- SiO₂/Si(111), O vacancy (charge 0; 2.5 Å into the amorphous SiO2 from the interface; nearest its centre are Si at 1.2 Å, Si at 1.5 Å and O at 1.9 Å) in a stack: PBEsol on HSE06 geometries (remark: atoms' shifts narrowly missed their lab check; one small model of the interface) initial-state Si 2p XPS shift produced by the defect at a single atomic site 1.2 Å from its center -0.24 eV, initial-state Si 2p XPS shift produced by the defect at a single atomic site 1.5 Å from its center -0.24 eV, initial-state O 1s XPS shift produced by the defect at a single atomic site 1.9 Å from its center 0.04 eV, initial-state O 1s XPS shift produced by the defect at a single atomic site 2.3 Å from its center 0.11 eV, initial-state O 1s XPS shift produced by the defect at a single atomic site 2.4 Å from its center 0.04 eV, defect-induced O 1s BE shift without final-state effects (one atom 2.5 Å from the defect center, lower signed value of the 2 site types there) 0.00 eV